- NH2/H-terminated AlN(10-10), with one NH2 per surface Al and one H per surface N, reaction N-H* + AlBr3 → N-AlBr2* + HBr (first ligand exchange), 0.93 nm² supercell: transition-state theory on HSE06-D3(BJ)//r²SCAN+rVV10 (remark: r2SCAN+rVV10 missed its lab check on barriers; the products lie above the transition state) log10 of the rate constant of crossing the barrier in s⁻¹ (from the adsorbed state, 100 °C) 5.0, log10 of the rate constant of crossing the barrier in s⁻¹ (from the adsorbed state, 200 °C) 6.5, log10 of the rate constant of crossing the barrier in s⁻¹ (from the adsorbed state, 300 °C) 7.4, log10 of the rate constant of crossing the barrier in s⁻¹ (from the adsorbed state, 400 °C) 8.0
- AsGa, B diffusing interstitially, path: the lowest for long-range travel, charge +1: DFT-HSE06 migration barrier 0.80 eV
- the gas-phase dissociative ionization e⁻ + GaMeF2 → GaF2⁺ + CH3 + 2 e⁻: ωB97M-V//ωB97X-D3(BJ) (remark: not checked against measurements) thermochemical threshold energy at 0 K 12.58 eV
- gas-phase dissociation PdCp(allyl)⁻ (rearranged) → PdCp + allyl⁻: ωB97M-V//ωB97X-D3(BJ) (remark: not checked against measurements; a structure keeps a stray imaginary mode) dissociation energy at 0 K 2.80 eV
- Ru (0001), bare, reaction [C6H17N2Si]* + MoO2Cl2 → Cl* + [C6H17N2Si]MoO2Cl* at a full inhibitor layer of bis(dimethylamino)dimethylsilane (bound by SiMe2(NMe2)2 → SiC6H17N2* + ½ H2; 1.9 per nm²), surface cell area 1.57 nm²: rev-vdW-DF2//r²SCAN+rVV10 (remark: not checked against measurements) reaction energy (from the separated reactants to the adsorbed products) -0.72 eV
- β-Si3N4(0001) terminated with 6.0 OH nm⁻² and 6.0 NH nm⁻², ordered monolayer of the silanetriol C4H12O3Si (O-H* + R-Si(OH)3 → O-Si(OH)2R* + H2O, R = butyl), 1-molecule cell, 2 molecules/nm²: optB88-vdW on rev-vdW-DF2 geometries (remark: not checked against measurements; the silanes aren't cross-linked) reaction energy per molecule (from the uncoated surface and the gas, negative if favourable) -1.13 eV
- MgCu2-type Al2Sr, r2SCAN-relaxed structure: r²SCAN + Boltzmann transport with a constant mean free path (remark: this method missed its lab check) ordinary weak-field Hall coefficient at 295 K (negative if electron-like) 4.03 ×10⁻¹⁰ m³/C
- amorphous Al2O3 with 7.2 OH/nm², tricarbonyl(trimethylenemethane)ruthenium adsorbed on a full inhibitor layer of acetic acid (bound by AcOH + OH* → C2H3O2* + H2O; 5.4 per nm²), surface cell area 1.11 nm²: transition-state theory on ωB97M-V//r²SCAN+rVV10 (remark: not checked against measurements; one patch of a glass that a learned potential made; the reference layer relaxed to a lower form; the slab has a lower form; with estimated vibrations) log10 of the rate constant of molecular desorption in s⁻¹ (150 °C) 11.7, log10 of the rate constant of molecular desorption in s⁻¹ (250 °C) 12.9
- clean Si(001)-(2×1) surface, ε_xx = ε_yy = −1.5%, reaction SiH2Cl2(g) → SiH2Cl* + Cl* (dissociative adsorption; the two halves go to the two atoms of one dimer) at whichever two nearby dimer atoms give the lowest path (bare Si and bare Si), 2.29 nm² supercell: transition-state theory on rev-vdW-DF2//r²SCAN+rVV10 (remark: r2SCAN+rVV10 missed its lab check on barriers) log10 of the rate of crossing the barrier in s⁻¹ (from the gas at 1 Torr, per free site, 400 °C) 2.8, log10 of the rate of crossing the barrier in s⁻¹ (from the gas at 1 Torr, per free site, 600 °C) 2.4, log10 of the rate of crossing the barrier in s⁻¹ (from the gas at 1 Torr, per free site, 800 °C) 2.3, log10 of the rate of crossing the barrier in s⁻¹ (from the gas at 1 Torr, per free site, 1000 °C) 2.2, log10 of the rate constant of crossing the barrier in s⁻¹ (from the adsorbed state, 400 °C) 11.1, log10 of the rate constant of crossing the barrier in s⁻¹ (from the adsorbed state, 600 °C) 11.3
- amorphous indium gallium zinc oxide with an atomic ratio of In:Ga:Zn = 1:4:1, O atom (bonded to 1 In and 2 Ga; 2.91 Å from the defect) at interstitial H (charge +1; as a hydroxyl; nearest metals Ga at 2.5 Å, In at 2.7 Å, Ga at 2.8 Å, In at 3.1 Å and Ga at 3.2 Å): HSE06 on r²SCAN geometries (remark: such values missed their lab check; a learned potential made the glass) quadrupole coupling C_Q of ¹⁷O 3.92 MHz
- low quartz (O2Si), As_Si–Ge_Si, charge 0, spin 1/2, about C1 symmetry, nucleus: O with 2 Si at 1.60 Å, 4.22 Å from the atom with the most spin: r²SCAN on HSE06 geometries (remark: this charge is never the stable one) quadrupole coupling eQVzz/h of ¹⁷O -4.79 MHz, net spin on the atom (in its Voronoi cell) 0.013 electrons
- hydrogen interstitial (H_i) in the vicinity of the interface between HfO2/SiO2 and Si0.75Ge0.25(001) coherently strained to silicon, 1.6 Å into the amorphous SiO2 from interface 1, the upper (001) face of Si0.75Ge0.25 against SiO2, bonded to 1 O at charge +1, bonded to 1 Si at charge -1: TASK (remark: one site in one model; one charge is only metastable; a lower state of another sort isn't counted; its depth differs with its charge; the same calculation in HSE06 missed its lab check) transition level above valence band of Si0.75Ge0.25 (+1/0) 0.85 eV, transition level above valence band of Si0.75Ge0.25 (+1/-1) -0.48 eV